Calculations on orthorhombic Cu₂GeSe₂S (Imm2, orthorhombic) with r²SCAN+rVV10 yield an elongation of the equilibrium shape of 1.098, a flatness of the equilibrium shape of 1.09, a share of the equilibrium shape on its main form of face of 48 %, a mean surface energy of the equilibrium shape of 0.48 J/m², a formation energy of a 5 nm particle of -0.224 eV per atom and a sphericity of the equilibrium shape of 0.88. Calculations on rhombohedral NZP (R-3c, rhombohedral) with r2SCAN yield a density of 3.17 g/cm³, an energy above competing phases of -41 meV/atom and a cohesive energy of 6.10 eV/atom. When it is measured, the density is 3.2 g/cm³ (ceramic, X-ray density, XRD Rietveld refinement). Calculations on the hexagonal ScGaO₃ (11-20) surface (P6₃cm, hexagonal) with r2SCAN (remark: with the H2O split) yield an adsorption energy of H2O on a metal or metalloid ion of -1.38 eV and an adsorption energy of H2O on a metal or metalloid ion less that of NH3 of -0.37 eV. With r2SCAN, we obtain for orthorhombic PrTcAl (Imma, orthorhombic) a mean energy of a set of vacancies of 1.81 eV. Calculations on monoclinic Sr₂Zr₃O₈ (C2/m, monoclinic) with r2SCAN yield an electronic permittivity by r2SCAN of 3.65. With RPBE, we obtain for rhombohedral ZnPbBiAs (R3m, rhombohedral) (face: (0 0 1)) (remark: on (0001)) a potential of zero charge in RPBE of -1.20 V and a double layer's capacitance in RPBE of 14.3 μF/cm². With G0W0 with the Bethe-Salpeter equation (from r²SCAN), we obtain for monoclinic Ga(NO₂)(NO₃)₄ (C2, monoclinic) a calculated optical gap by G0W0 and the Bethe-Salpeter equation of 3.37 eV, an energy of the lowest direct exciton by G0W0 and the Bethe-Salpeter equation of 3.37 eV and a calculated binding energy of the exciton that the optical gap counts of 2.88 eV. With r2SCAN, we obtain for Zr2Ti2C3 (C2/m) an energy of formation of -0.93 eV/atom.